First-principles data

| compound | space group | case | theory | remark | result |
|---|---|---|---|---|---|
| Sr-Sc-In compound Sr3ScIn12 | P4/mmm | neutral Sc on the Sr site (ScSr) (site 2 of 2), 32-atom cell | r2SCAN+SOC | - | DOS near EF (about ±0.4 eV) 0.496 states/eV per atom |
| ordered W0.5Mo0.5SeTe | Cm | 2D sheet, 2 layers | HSE06+D3 | - | cleavage energy Ecl 0.3 J m⁻² |
| Mo-Ru-Al compound Mo2RuAl5 | P4/mmm | - | mBEEF | - | DOS near EF (about ±0.4 eV) 0.631 states/eV per atom |
| Rb2UO4 (rubidium uranium oxide) | I4/mmm | (100) slab, 4.3 Å film | hybrid DFT (HSE06) | - | calculated direct gap Eg,dir 3.721 eV |
| Mg3MoN3 (magnesium molybdenum nitride) | Cmcm | (001) slab, 6.7 Å film | DFT (PBEsol) | - | surface formation energy 1.0 J m⁻² |
| Hf2CSe | R3m | (11-20) surface, 5.1 Å film | PET-OMAD-S (machine-learned potential) | - | surface formation energy 2.2 J m⁻² |
| Sc-Rh-Zn-Ga compound Sc2Rh4ZnGa | P4/mmm | neutral Ga vacancy (VGa), 32-atom cell, from the pure elements | DFT (r2SCAN) | - | defect formation energy 4.0 eV |
| ordered Cd0.25Zn0.75Te(010) surface | Cm | 8.7 Å film | hybrid DFT (HSE06) | - | electron affinity (EA) 3.2 eV |
| wolframite-type ScTaO4 | P2/c | (110) surface, 7.3 Å film | GW (G0W0@r2SCAN) | - | calculated bandgap energy 6.3 eV |
| ordered Hg0.25Zn0.75Te | Pmm2 | - | DFT (PBEsol) | - | harmonic mean of the directional hole effective masses 0.136 m₀; shear modulus (VRH average) 21.25 GPa; Hill Young's modulus EH 55.62 GPa; Poisson's ratio (Voigt–Reuss–Hill average) 0.309; longitudinal sound velocity vl (polycrystalline) 3.458 km/s; polycrystalline transverse sound velocity 1.819 km/s |
| chalcopyrite CuGaTe2 | I-42d | Hf on the Cu site (HfCu), 1 in 8 | DFT (r2SCAN) | - | unit-cell parameter a 6.094 Å; c lattice constant 12.19 Å; average distance from the dopant site to its 4 nearest neighbors 2.740 Å; ΔV_atom/V_atom 3.539 % |
| Ba2Au3Ge (barium gold germanide) | Pmm2 | neutral Ge on the Au site (GeAu) (next to 1 Au and 2 Ge), 24-atom cell, from the pure elements | vdW-DF3-opt2 | doubtful: it includes the strain energy of another functional's geometry | defect formation energy 0.1 eV |
| zincblende AlAs | - | neutral As interstitial (As_{i}), 54-atom cell, Al-rich | DFT-LDA | doubtful: it includes the strain energy of another functional's geometry | defect formation energy 4.2 eV |
| Heusler GdCu2In(110) surface | - | 4.6 Å film | hybrid DFT (HSE06) | - | total magnetic moment per atom 1.9 Bohr magnetons per atom |
| Ag-Cu compound Ag6Cu | R-3 | neutral N interstitial defect (N_{i}), 28-atom cell | DFT (r2SCAN) | - | maximum displacement of a host atom from its unrelaxed position 0.236 Å |
| RaAgPoF | P4/nmm | (100) surface, 9.4 Å film | DFT (r2SCAN) | - | electron affinity (EA) 2.7 eV |